Computed values

crystal & symmetry & theory & result \\
\hline
Bi(N3)3 & P-1 & r2SCAN+rVV10 & hole density of states mass 1.4 m_e; effective density of valence states at 300 K 4.2e+19 per cm³; distance to the next valence band 0.38 eV \\
La4Zr3O12 & P-1 & DFT (r2SCAN) & shear modulus 60.3 GPa; Young's modulus 159 GPa; Poisson ratio 0.32; density 6.03 g/cm³; hydrostatic bulk modulus 147 GPa; universal anisotropy index 0.27 \\